When the In–N complex (InHf–NO) in m-HfO2 (-1 charge state, spin-1/2, at the O site with 3 Hf neighbors at an average distance of 2.08 Å, near-C1 symmetry) is calculated with DD-PBE0 on HSE06 geometries (remark: this charge is never the stable one), the sum of Hf atomic spin populations is 0.00 electrons, the sum of In atomic spin populations is 0.00 electrons, the sum of N atomic spin populations is 0.88 electrons and the sum of O atomic spin populations is 0.13 electrons.

We ran r2SCAN on HSE06 geometries on a Si vacancy (VSi) in zircon-type HfSiO4 (+2 charge state, spin-2, near-Cs symmetry) (remark: a lower, rearranged state exists; the state is in doubt) and found that its sum of Hf atomic spin populations is -0.06 electrons, its sum of O atomic spin populations is 4.08 electrons and its sum of Si atomic spin populations is -0.01 electrons.